First-principles data

We ran PBEsol on HSE06 geometries on an yttrium–oxygen divacancy (v_Y–v_O) in C-type yttrium(III) oxide (charge -2, spin 1/2, on the Y site with 6 O at a mean 2.28 Å, about C1 symmetry, nucleus: O with 4 Y at 2.23 to 2.38 Å, 2.25 Å from the atom with the most spin) and found that its isotropic ¹⁷O hyperfine coupling a is -10.7 MHz, its axial ¹⁷O hyperfine coupling b (A∥ = a + 2b) is -1.54 MHz and its net spin on the atom (in its Voronoi cell) is 0.014 electrons.